Formula, Space group, System, Method, Result
CuFe₂Se₄, C2/m, -, hybrid DFT (HSE06), net magnetic moment μ 0.72 μB per atom
CsLiO8BrCl, R3m, -, DFT-PBEsol, average volume per atom 15.6 Å3/atom
CmPt₂, Fd-3m, at a pressure of 6 GPa, DFT-PBEsol, net magnetic moment μ 2.31 μB per atom
Ta₂Mn, I4/mmm, -, LAK, computed band gap 0.00 eV
NbAs6O12, R-3, -, SevenNet-l3i5 (machine-learned potential), formation energy from the elements -1.44 eV per atom
Ba₄NiSbO₈, Cmmm, -, SevenNet-0 (machine-learned potential), bulk modulus 70 GPa
VPd7, I4/mmm, +1% biaxial strain in the (110) plane, DFT-PBEsol, energy difference ΔE with respect to the unstrained lattice 3.265 meV per atom; average in-plane stress (σxx + σyy)/2 (tensile > 0) 3.590 GPa
C₂Sb₂O₆S₂, C2/c, at a pressure of 6 GPa, HSE06+D3(BJ), computed lowest direct band-gap energy E_dir 2.520 eV
CaPdAgPb₂, I-4m2, -, rMS-RPBEl, density of electronic states g(E) within roughly 0.2 eV on either side of the Fermi level 0.471 states/eV per atom
MgSbSe₂I, C2/m, -, PBEsol+D3, computed lowest direct band-gap energy E_dir 1.279 eV
NiAl₅, P-3m1, -, MS0, average volume per atom 14.9 Å3/atom
ordered KTa₀.₅Nb₀.₅O₃, Cm, "ε_[001] = +1%, uniaxial", PET-OMAD-S (machine-learned potential), average volume per atom 12.8 Å3/atom